According to r2SCAN meta-GGA, V$_3$Mo$_3$Si$_2$ [#155] has a bulk modulus of 240 GPa.

At the r2SCAN meta-GGA level, a ScPtGe(210) slab [#62] shows a workfunction of 3.91 eV.